CaPtPdGa2(100) [P4/nmm], 6.1 Å film
functional: v2-sregTM
remark: doubtful
D(E) averaged from about 0.2 eV below to about 0.2 eV above E_F: 0.406 states/eV per atom